DFT results

Task: estimate the PBEsol on HSE06 geometries result for the point defect Ge$_{\mathrm{N}}$ in beta-Si$_{3}$N$_{4}$ (charge -2, spin 1/2, on the N site with 3 Si at a mean 1.74 Å, about Cs symmetry, nucleus: Ge with 3 Si at 2.19 to 2.22 Å, part of the defect, 2.19 Å from the atom with the most spin) (remark: this charge is never the stable one).
Answer: C$_{Q}$(⁷³Ge) 48.0 MHz and Voronoi spin population of the atom 0.006 electrons

Q: What does PBEsol ΔSCF on r2SCAN+rVV10 geometries give for a surface In atom (bonded to 4 O, and to 2 F of the adsorbate; 1.3 Å below the adsorbate-free surface's top heavy atom) beside reacted MoF6 (turned into F6MoO (with O from the slab, on In and Zn)) on a-InGaZnO$_{4}$ with OH coverage of 6.9 nm⁻² (coverage 0.86 × 10¹⁴ cm⁻²) (remark: its lab check passed, but had no case like this; one small patch, and a learned potential made the glass; the surface is metastable, as it has a lower form; other products may be lower)?
A: The indium 3d5/2 core-electron binding energy shift (ΔCEBE) from the same level in the substrate is 0.84 eV.

Task: estimate the rev-vdW-DF2//r2SCAN+rVV10 result for NMe3 adsorbed on amorphous SiO2 with 4.1 OH per nm² (molecular adsorption, coverage 0.69 nm⁻²) (remark: the same calculation in r2SCAN+rVV10 missed its lab check; one small patch, and a learned potential made the glass; the surface is metastable, as it has a lower form; at best metastable, as a reacted form is lower in r2SCAN+rVV10).
Answer: energy of adsorption, negative when adsorption is favorable -0.94 eV

Q: What does ωB97X-D3(BJ) give for gaseous PCl⁺ (doublet, cation of: phosphorus monochloride)?
A: The interatomic distance d(P-Cl) is 1.894 Å.

Q: What does CCSD(T)//ωB97X-D3(BJ) give for the gas-phase dissociative ionization e⁻ + RuOF4 → RuOF3 + F⁺ + 2 e⁻ (remark: not checked against measurements; some of this molecule's thresholds have a large triples correction)?
A: The thermochemical onset at 0 K is 20.32 eV.

Q: What does HSE06 give for Zn on Si's site next to interstitial H in diamond cubic Si (Fd-3m) (charge 0, spin 1/2, about C1 symmetry, nucleus: Si with 3 Si at 2.32 to 2.36 Å and 1 Zn at 2.37 Å, 4.0 Å from the atom with the most spin) (remark: probably depends on the cell's size; the isotropic part lacks core polarization)?
A: The isotropic part of the ²⁹Si hyperfine tensor is -37.5 MHz and the axial spin-dipolar term b of the ²⁹Si A-tensor (A∥ = a$_{iso}$ + 2b) is -18.8 MHz.

Task: estimate the DD-r2SCAN result for V$_{\mathrm{O}}$–Mg$_{\mathrm{In}}$ in c-In$_{2}$O$_{3}$ (most stable geometry for each charge state) (remark: not checked against measurements).
Answer: charge-state +2 relaxation volume, Fermi level pinned to the valence band edge -0.3 Å3 and relaxation volume in charge state +2 with the Fermi level at the conduction band minimum 11.1 Å3

Task: estimate the rev-vdW-DF2 result for the reaction Al(hfac)* → Al* + hfac* on Ir(111) (hfac: hexafluoroacetylacetonate) (remark: this method puts whole depositions too far uphill).
Answer: reaction energy E$_{rxn}$, non-interacting separate adsorbates 1.29 eV

Task: estimate the HSE06 result for ZrRhSn (No. 189) (at the r2SCAN equilibrium geometry).
Answer: average carrier speed at the Fermi level 6.09 ×10⁵ m/s

Task: estimate the a mean-field microkinetic model on optB88-vdW//rev-vdW-DF2 (worse than guessing on published processes) result for thermal ALD of Ru on Ru(10-15) from Ru(dmbd)(CO)3, then N2H4 (doses: 10 Pa for 2 s then 100 Pa for 10 s, with 5 s purges, dmbd: 2,3-dimethylbutadiene) (remark: this model missed its lab check; every site acts as a step edge in the model; the model has no sink for the precursor's carbon, so any that stays limits growth; self-limited growth, with solid C favoured).
Answer: net growth per cycle (GPC) of Ru at 400 °C 1.8 atoms/nm²

Q: What does ωB97M-V/SMD//B3LYP-D4 give for the oxidation of the Si–H bond in the silicon cluster model SiH(SiH$_{3}$)$_{2}$–H by HO$_{2}$⁻ in aqueous solution (1 further explicit water, etchant at 1 mol/L, multistep oxidation) (remark: this method missed its lab check; with so few waters the separated reactants lie too high, so the etchant seems too reactive)?
A: The ΔG of the reactant complex vs. separated reactants (25 °C) is 25.4 kJ/mol, the Gibbs energy of the addition intermediate at 25 °C measured from the isolated reactants is 9.6 kJ/mol and the G(product complex) − G(separated reactants) at 25 °C is -413.4 kJ/mol.

Q: What does r2SCAN+rVV10 give for an MFM capacitor at 0 V (ferroelectric: Pca21 Hf$_{0.5}$Zr$_{0.5}$O$_{2}$ (001), both electrodes: Cu (001)) (thickness = 8 cation planes, ordered alloy configuration, misfit strain applied to the fcc Cu electrodes, abrupt interfaces and a single domain assumed, polarization w.r.t. nonpolar cubic fluorite) (remark: this method missed its lab check; includes any change in the interface's bonding)?
A: The change in electron barrier height on polarisation reversal (pointing away from the electrode minus towards it) is -0.08 eV, the electron barrier for polarization away from the electrode minus that for polarization toward it, with the difference scaled to a thick film is -0.07 eV and the effective screening length of the metal–ferroelectric interface is -0.006 Å.

Q: What does scalar-relativistic ωB97M-V give for the isolated neutral H–Ir diatomic system (lowest-energy electronic solution found, head-on encounter, energy as E$_{CM}$) (remark: not checked against measurements)?
A: The closest-approach distance at 300 eV is 0.3732 Å, the closest-approach distance at 1000 eV is 0.2244 Å and the closest-approach distance at 3000 eV is 0.1307 Å.

Task: estimate the HSE06 on r2SCAN+rVV10 geometries result for planar-constrained hexagonal h-AlN with 16.7% of the cations replaced by In (in-plane lattice fixed to that of wurtzite (0001) at 0% biaxial strain, one Al$_{40}$In$_{8}$N$_{48}$ special quasirandom structure) (remark: this method missed its lab check).
Answer: calculated E$_{g}$ (counting any defect levels) 3.68 eV

Task: estimate the r²SCAN result for V$_{\mathrm{C}}$–O$_{\mathrm{C}}$ in 4H-SiC (4H structure, net charge +2, on one carbon site having 4 silicon atoms 1.89 Å away and another having 4 between 1.88 and 1.90 Å away) (remark: such values missed their lab check).
Answer: C 1s ΔBE (initial state, defective minus perfect crystal, 2-atom average at 2.6 Å from the defect center) 1.14 eV, C 1s ΔBE (initial state, defective minus perfect crystal, 2-atom average at 2.7 Å from the defect center) 1.06 eV, initial-state C 1s core-level binding energy shift relative to the pristine crystal for an atom 3.5 Å from the defect center 1.08 eV, initial-state C 1s core-level binding energy shift relative to the pristine crystal for an atom 3.8 Å from the defect center 0.72 eV, C 1s ΔBE (initial state, defective minus perfect crystal, 2-atom average at 4.1 Å from the defect center) 1.00 eV and C 1s ΔBE (initial state, defective minus perfect crystal, 2-atom average at 4.3 Å from the defect center) 0.69 eV

Task: estimate the PBEsol ΔSCF on r2SCAN+rVV10 geometries result for an O atom (bonded to H and S; donating an H bond to O) of intact adsorbed MeSO3H on a-Al$_{2}$O$_{3}$ with OH coverage of 7.2 nm⁻² (coverage 0.90 × 10¹⁴ cm⁻²) (remark: its lab check passed, but had no case like this; one small patch, and a learned potential made the glass; the surface is metastable, as it has a lower form; at best metastable, as a reacted form is lower).
Answer: O 1s binding energy (referenced to the vacuum level of the adsorbate-free surface, calibrated to one measured line) 538.52 eV and oxygen 1s core-electron binding energy shift (ΔCEBE) from the same level in the substrate 2.48 eV